Calculated properties

Y3InS (Cmcm), Se substituting for S, 1 in 6 | PBEsol | average DOS within approximately ±0.4 eV of the Fermi level 0.751 states/eV per atom
rock-salt barium oxide | WC | calculated widest DOS gap near the Fermi level E_F 1.794 eV | calculated energy gap between occupied and unoccupied states 1.794 eV; vs lab value: band gap = 3.98 eV (NaCl structure, 2 K, direct, at X)
Ti4VFe5(101) surface (P4/mmm), 11.4 Å thin film | r²SCAN (remark: doubtful) | average DOS within approximately ±0.2 eV of the Fermi level 0.639 states/eV per atom | spin polarisation in the vicinity of the Fermi level -9.67 % | largest single-site spin moment (m_max) 3.023 μB
Sn4SbP2 (R-3m), Bi_Sn (6-fold site), 1 of 16 replaced | r2SCAN+rVV10 | average DOS within approximately ±0.4 eV of the Fermi level 0.304 states/eV per atom
InSbS4 (P2/m), two-dimensional crystal, 1-layer-thick film | rev-vdW-DF2 | conduction band minimum below the vacuum level 6.12 eV
Mn2Zr2CGe2(100) surface (I4/mmm), 9.5 Å thin film | LDA (remark: doubtful) | work function Φ 4.01 eV
ScCo4Sn2Ge4(100) surface (I-42m), 9.7 Å thin film | HSEsol (remark: doubtful: it includes the strain energy of another functional's geometry) | surface energy 1.75 J/m2
Nb3Br8 (triniobium octabromide), V_Br^{0} (site 3 of 4) in a sheet, supercell size: 33 atoms, chemical potential limit: Br-rich | rev-vdW-DF2 (remark: doubtful: it includes the strain energy of another functional's geometry) | E_form 3.18 eV
MgScZr (I4mm), (100) surface, 8.0 Å film | r²SCAN | mean nearest-neighbour distance 3.083 Å | film thickness (nucleus to nucleus) 6.522 Å | separation of the closest pair of atoms 3.016 Å
Hf6CN2 (P-31m) | r²SCAN | volume 15.8 Å³ per atom
RhPdAs, (100) film, about 8 Å thick (on the ordered crystal's own axes), with Ir for the outermost Rh | PBEsol | mean nearest-neighbour distance 2.410 Å | thickness between the outermost atoms 6.086 Å | distance from a substituent to the closest unsubstituted atom of the slab 2.395 Å
MgYAu2Zn2 (P-3m1), Cd substituting for Zn, 1 in 12 | r²SCAN | average DOS within approximately ±0.4 eV of the Fermi level 0.425 states/eV per atom